zincblende AlAs, +2.4% shear, axes [001] and [110] by GLLB-SC → computed VBM–CBM gap 2.4 eV [measured: unstrained AlAs (zincblende, F-43m): band gap = 2.15 eV (300 K, indirect, excitonic gap, photoluminescence)]
H<sub>4</sub>PbNCl<sub>3</sub> in R3, +3.38% shear, axes [1-100] and [0001] by DFT (r2SCAN) → computed VBM–CBM gap 3.1 eV